atomic F adsorbed on α-quartz SiO2(10-10) with 7.6 vicinal silanols per nm², coverage 0.76 per nm²; r2SCAN+rVV10 (remark: this method missed its lab check); binding energy to the surface (negative if bound): -1.04 eV; E_ad referenced to 0.5 F2: -0.17 eV